{"formula": "amorphous InGaZnO4 cooled from the melt at 3 K/ps", "case": "O atom (bonded to 3 In and 1 Ga; 3.63 Å from the defect) at interstitial H (charge -1; as a hydroxyl; nearest metals Ga at 2.4 Å, In at 2.5 Å, Zn at 2.6 Å, In at 2.6 Å and Ga at 3.5 Å)", "xc": "LAK on r²SCAN geometries", "remark": "such values missed their lab check; a learned potential made the glass; metals trap two of the electrons, and in HSE06 such forms are almost never as stable as charge +1; includes a lasting rearrangement of the glass", "nuclear quadrupole coupling constant C_Q of ¹⁷O [MHz]": 2.38}
{"formula": "amorphous In-Ga-Zn oxide (In:Ga:Zn = 4:2:3)", "case": "O atom (bonded to 3 In and 1 Ga; to 3 In without the defect; 2.63 Å from the defect) at interstitial H (charge -1; as a hydroxyl; nearest metals Ga at 2.4 Å, Zn at 2.5 Å, Ga at 2.8 Å, Ga at 2.9 Å and In at 3.0 Å)", "xc": "LAK on r²SCAN geometries", "remark": "such values missed their lab check; a learned potential made the glass; it may ionize in a larger cell; metals trap two of the electrons, and in HSE06 such forms are almost never as stable as charge +1; includes a lasting rearrangement of the glass", "nuclear quadrupole coupling constant C_Q of ¹⁷O [MHz]": 3.32}
{"formula": "amorphous indium gallium zinc oxide with an atomic ratio of In:Ga:Zn = 1:1:4", "case": "O atom (bonded to 1 In, 1 Ga and 1 Zn; 2.81 Å from the defect) at an O vacancy holding one H (charge -1; as H on metal; the missing O was bonded to 2 Ga and 1 Zn; nearest metals Ga at 1.8 Å, Zn at 1.9 Å, Ga at 2.7 Å, Ga at 3.1 Å and Ga at 3.4 Å)", "xc": "LAK on r²SCAN geometries", "remark": "such values missed their lab check; a learned potential made the glass; it may ionize in a larger cell; metals trap two of the electrons, and in HSE06 such forms are almost never as stable as charge +1", "nuclear quadrupole coupling constant C_Q of ¹⁷O [MHz]": -2.85}
{"formula": "amorphous ternary oxide containing indium and zinc in a mole ratio of 1 to 3", "case": "O atom (bonded to 1 In and 3 Zn; 3.51 Å from the defect) (the higher in coupling of 2 such) at an O vacancy (charge +2; the missing O was bonded to 2 In and 2 Zn; nearest metals Zn at 1.8 Å, Zn at 2.4 Å, In at 2.6 Å, Zn at 2.6 Å and In at 2.7 Å)", "xc": "HSE06 on r²SCAN geometries", "remark": "such values missed their lab check; a learned potential made the glass", "nuclear quadrupole coupling constant C_Q of ¹⁷O [MHz]": -2.13}
{"formula": "amorphous ternary oxide containing indium and gallium in a mole ratio of 1 to 1", "case": "O atom (bonded to 1 In and 2 Ga at 1.89 to 2.21 Å), melt-quench model no. 3, without defects", "xc": "r2SCAN", "remark": "such values missed their lab check; a learned potential made the glass", "nuclear quadrupole coupling constant C_Q of ¹⁷O [MHz]": 2.97, "asymmetry parameter η of the electric field gradient tensor": 0.66}
{"formula": "amorphous In-Ga-Zn oxide (In:Ga:Zn = 2:1:3)", "case": "O atom (bonded to 2 In and 1 Ga at 1.89 to 2.07 Å), defect-free, quenched sample 2", "xc": "r²SCAN with semicore states", "remark": "such values missed their lab check; a learned potential made the glass", "nuclear quadrupole coupling constant C_Q of ¹⁷O [MHz]": 4.54}
{"formula": "amorphous indium gallium zinc oxide with an atomic ratio of In:Ga:Zn = 3:1:1", "case": "O atom (bonded to 3 In and 1 Zn at 2.10 to 2.27 Å), melt-quench model no. 3, without defects", "xc": "r²SCAN with semicore states", "remark": "such values missed their lab check; a learned potential made the glass", "nuclear quadrupole coupling constant C_Q of ¹⁷O [MHz]": -2.58}
{"formula": "amorphous indium gallium zinc oxide with an atomic ratio of In:Ga:Zn = 1:3:6", "case": "O atom (bonded to 2 Ga and 1 Zn at 1.86 to 1.99 Å), melt-quench model no. 3, without defects", "xc": "LAK on r²SCAN geometries", "remark": "such values missed their lab check; a learned potential made the glass", "nuclear quadrupole coupling constant C_Q of ¹⁷O [MHz]": 5.26}
{"formula": "amorphous ternary oxide containing indium and zinc in a mole ratio of 1 to 1", "case": "O atom (bonded to 1 In and 3 Zn; 2.42 Å from the defect) at interstitial H (charge +1; as a hydroxyl; nearest metals Zn at 2.3 Å, Zn at 2.5 Å, In at 2.6 Å, Zn at 2.9 Å and In at 2.9 Å)", "xc": "LAK on r²SCAN geometries", "remark": "such values missed their lab check; a learned potential made the glass", "nuclear quadrupole coupling constant C_Q of ¹⁷O [MHz]": 1.15}
{"formula": "amorphous indium gallium zinc oxide with an atomic ratio of In:Ga:Zn = 1:3:2", "case": "O atom (bonded to 1 In and 3 Ga; 3.33 Å from the defect) at interstitial H (charge -1; as a hydroxyl; nearest metals Zn at 2.4 Å, Zn at 2.5 Å, Ga at 2.5 Å, Zn at 2.8 Å and In at 3.1 Å)", "xc": "LAK on r²SCAN geometries", "remark": "such values missed their lab check; a learned potential made the glass; metals trap two of the electrons, and in HSE06 such forms are almost never as stable as charge +1; includes a lasting rearrangement of the glass; the sign means little, as η is near 1", "nuclear quadrupole coupling constant C_Q of ¹⁷O [MHz]": 2.53}
{"formula": "amorphous Ga-Zn oxide (Ga:Zn = 2:1)", "case": "O atom (bonded to 2 Ga and 1 Zn; 3.13 Å from the defect) at an O vacancy holding one H (charge +1; as H on metal; the missing O was bonded to 2 Ga and 1 Zn; nearest metals Ga at 1.8 Å, Zn at 2.2 Å, Ga at 2.8 Å, Ga at 3.1 Å and Ga at 3.3 Å)", "xc": "LAK on r²SCAN geometries", "remark": "such values missed their lab check; a learned potential made the glass", "nuclear quadrupole coupling constant C_Q of ¹⁷O [MHz]": 4.37}
{"formula": "amorphous In-Ga-Zn oxide (In:Ga:Zn = 3:1:2)", "case": "O atom (bonded to 3 In and 1 Zn at 2.05 to 2.28 Å), defect-free, quenched sample 6", "xc": "LAK on r²SCAN geometries", "remark": "such values missed their lab check; a learned potential made the glass", "nuclear quadrupole coupling constant C_Q of ¹⁷O [MHz]": 1.92}
{"formula": "amorphous indium gallium zinc oxide with an atomic ratio of In:Ga:Zn = 4:1:1", "case": "O atom (neighbours Ga at 1.96 Å (which has 5 O), In at 2.19 Å (6 O), In at 2.19 Å (5 O), In at 2.32 Å (7 O); 3.99 Å from the defect) at an O vacancy holding one H (charge -1; as H on metal; the missing O was bonded to 3 In and 1 Zn; nearest metals Ga at 1.7 Å, In at 1.7 Å, In at 2.5 Å, In at 2.9 Å and Zn at 3.2 Å)", "xc": "LAK on r²SCAN geometries", "remark": "such values missed their lab check; a learned potential made the glass; metals trap two of the electrons, and in HSE06 such forms are almost never as stable as charge +1; the sign means little, as η is near 1", "nuclear quadrupole coupling constant C_Q of ¹⁷O [MHz]": -2.32, "asymmetry parameter η of the electric field gradient tensor": 0.77}
{"formula": "amorphous Ga2O3", "case": "O atom (bonded to 3 Ga; 3.22 Å from the defect) at an O vacancy holding one H (charge -1; as H on metal; the missing O was bonded to 3 Ga; nearest metals Ga at 1.1 Å, Ga at 1.6 Å, Ga at 2.5 Å, Ga at 3.1 Å and Ga at 3.4 Å)", "xc": "HSE06 on r²SCAN geometries", "remark": "such values missed their lab check; a learned potential made the glass; metals trap two of the electrons, and in HSE06 such forms are almost never as stable as charge +1", "nuclear quadrupole coupling constant C_Q of ¹⁷O [MHz]": 6.05}
{"formula": "amorphous indium gallium zinc oxide with an atomic ratio of In:Ga:Zn = 1:1:2", "case": "O atom (bonded to 3 In and 1 Zn; 2.73 Å from the defect) at interstitial H (charge -1; as H on metal; nearest metals Zn at 1.7 Å, In at 1.9 Å, Zn at 2.7 Å, Ga at 2.9 Å and Zn at 3.4 Å)", "xc": "LAK on r²SCAN geometries", "remark": "such values missed their lab check; a learned potential made the glass; usually not the lowest form at this charge; includes a lasting rearrangement of the glass", "nuclear quadrupole coupling constant C_Q of ¹⁷O [MHz]": -1.36}
{"formula": "amorphous ternary oxide containing indium and gallium in a mole ratio of 3 to 1", "case": "O atom (bonded to 2 In and 1 Ga; 3.38 Å from the defect) at an O vacancy holding one H (charge +1; as H on metal; the missing O was bonded to 2 In and 1 Ga; nearest metals Ga at 1.8 Å, In at 2.6 Å, In at 2.6 Å, Ga at 2.9 Å and In at 3.6 Å)", "xc": "LAK on r²SCAN geometries", "remark": "such values missed their lab check; a learned potential made the glass", "nuclear quadrupole coupling constant C_Q of ¹⁷O [MHz]": 4.95}
{"formula": "amorphous indium gallium zinc oxide with an atomic ratio of In:Ga:Zn = 1:2:1", "case": "O atom (bonded to 1 In, 2 Ga and 1 Zn; 3.02 Å from the defect) at interstitial H (charge +1; as a hydroxyl; nearest metals Zn at 2.4 Å, Zn at 2.5 Å, Zn at 2.7 Å, Ga at 3.1 Å and Ga at 3.1 Å)", "xc": "r2SCAN", "remark": "such values missed their lab check; a learned potential made the glass", "nuclear quadrupole coupling constant C_Q of ¹⁷O [MHz]": -0.55, "asymmetry parameter η of the electric field gradient tensor": 0.56}
{"formula": "amorphous ternary oxide containing gallium and zinc in a mole ratio of 1 to 1", "case": "O atom (bonded to 3 Ga; 3.23 Å from the defect) at an O vacancy (charge 0; the missing O was bonded to 2 Ga and 1 Zn; nearest metals Ga at 1.4 Å, Zn at 1.8 Å, Ga at 2.1 Å, Ga at 3.3 Å and Zn at 3.3 Å)", "xc": "LAK on r²SCAN geometries", "remark": "such values missed their lab check; a learned potential made the glass", "nuclear quadrupole coupling constant C_Q of ¹⁷O [MHz]": 5.09}
{"formula": "amorphous indium gallium zinc oxide with an atomic ratio of In:Ga:Zn = 5:1:6", "case": "O atom (bonded to 3 In; 2.72 Å from the defect) at an O vacancy (charge 0; the missing O was bonded to 2 In and 2 Zn; nearest metals Zn at 1.7 Å, In at 1.8 Å, In at 2.0 Å, Zn at 2.4 Å and Zn at 3.1 Å)", "xc": "LAK on r²SCAN geometries", "remark": "such values missed their lab check; a learned potential made the glass", "nuclear quadrupole coupling constant C_Q of ¹⁷O [MHz]": -2.73}
{"formula": "amorphous ternary oxide containing indium and gallium in a mole ratio of 1 to 2", "case": "O atom (bonded to 3 Ga; 2.79 Å from the defect) at an O vacancy (charge +2; the missing O was bonded to 4 Ga; nearest metals Ga at 2.1 Å, Ga at 2.1 Å, Ga at 2.1 Å, Ga at 2.2 Å and Ga at 3.3 Å)", "xc": "r2SCAN", "remark": "such values missed their lab check; a learned potential made the glass", "nuclear quadrupole coupling constant C_Q of ¹⁷O [MHz]": 6.98, "asymmetry parameter η of the electric field gradient tensor": 0.46}
{"formula": "amorphous In-Ga-Zn oxide (In:Ga:Zn = 2:1:1)", "case": "O atom (bonded to 2 In and 1 Zn at 2.00 to 2.12 Å), defect-free, quenched sample 5", "xc": "r²SCAN with semicore states", "remark": "such values missed their lab check; a learned potential made the glass", "nuclear quadrupole coupling constant C_Q of ¹⁷O [MHz]": 6.07}
{"formula": "amorphous Ga-Zn oxide (Ga:Zn = 1:5)", "case": "O atom (bonded to 2 Ga and 2 Zn; 3.92 Å from the defect) at interstitial H (charge +1; as a hydroxyl; nearest metals Zn at 2.6 Å, Zn at 2.7 Å, Zn at 2.8 Å, Zn at 3.0 Å and Zn at 3.0 Å)", "xc": "r2SCAN", "remark": "such values missed their lab check; a learned potential made the glass; includes a lasting rearrangement of the glass; the sign means little, as η is near 1", "nuclear quadrupole coupling constant C_Q of ¹⁷O [MHz]": 2.74, "asymmetry parameter η of the electric field gradient tensor": 0.96}
{"formula": "amorphous In-Ga oxide (In:Ga = 2:1)", "case": "O atom (bonded to 2 In and 1 Ga; 3.82 Å from the defect) at interstitial H (charge -1; as a hydroxyl; nearest metals Ga at 2.4 Å, In at 2.6 Å, In at 2.6 Å, Ga at 2.8 Å and In at 2.9 Å)", "xc": "HSE06 on r²SCAN geometries", "remark": "such values missed their lab check; a learned potential made the glass; metals trap two of the electrons, and in HSE06 such forms are almost never as stable as charge +1", "nuclear quadrupole coupling constant C_Q of ¹⁷O [MHz]": 4.67}